GGA-PBEsol run on Ti3Ag (No. 129), (100) surface plane, 8.6 Å thick film finished: computed E_gap = 0.00 eV
GGA-PBEsol run on TiWCu (No. 129), (100) surface plane, 4.7 Å thick film finished: density of states N(E) averaged over approximately E_F ± 0.2 eV = 1.005 states/eV per atom